First-principles data

When Al₂CS in P-4m2, No. 115 is calculated with derived from our DFT code (r²SCAN), and from the RPA on the lowest face (on RPBE's orbitals, with r²SCAN's relaxation), the Griffith fracture toughness KIc from the RPA surface energy is 0.73 MPa √m. When Sr₂AlSbO₆ in Fm-3m, No. 225 is calculated with derived from our DFT code (r²SCAN), and from the RPA on the lowest face (on RPBE's orbitals, with r²SCAN's relaxation), the Griffith fracture toughness KIc from the RPA surface energy is 0.92 MPa √m. We ran derived from VASP (r²SCAN), and from the RPA on the lowest face (on RPBE's orbitals, with r²SCAN's relaxation) on SrTiN₂ in P4/nmm, No. 129 and found that its Griffith fracture toughness KIc from the RPA surface energy is 0.49 MPa √m. When Mg₂AlSbO₆ in R3, No. 146 is calculated with derived from our DFT code (r²SCAN), and from the RPA on the lowest face (on RPBE's orbitals, with r²SCAN's relaxation), the Griffith fracture toughness KIc from the RPA surface energy is 0.75 MPa √m. We ran derived from our DFT code (r²SCAN), and from the RPA on the lowest face (on RPBE's orbitals, with r²SCAN's relaxation) on AlSiCN in P3m1 and found that its Griffith fracture toughness KIc from the RPA surface energy is 1.44 MPa √m. When BaSrHf₂O₆ in P4/mmm, No. 123 is calculated with derived from our DFT code (r²SCAN), and from the RPA on the lowest face (on RPBE's orbitals, with r²SCAN's relaxation), the Griffith fracture toughness KIc from the RPA surface energy is 0.84 MPa √m.